First-principles data

Q: What does PBEsol give for Zr4Ir4Si3Ge (Pm)?
A: The E_form is -1.12 eV per atom.